We ran DFT-r2SCAN on the Ga₄Mg₇Ba₂Rb₂F₂₄(110) surface (No. 227) (remark: perhaps lowered by a distortion) and found that its surface energy is 0.66 J/m². We ran DFT-r2SCAN on the V₄HfO₁₂(110) surface (No. 60) (remark: perhaps lowered by a distortion) and found that its surface energy is 0.41 J/m². When the YB(01-18) surface (No. 166) is calculated with r2SCAN+D4, the surface energy is 1.27 J/m². When the Al₃Y₃La₃LiSe₁₄(02-21) surface (No. 143) is calculated with r2SCAN+rVV10, the surface energy is 0.71 J/m².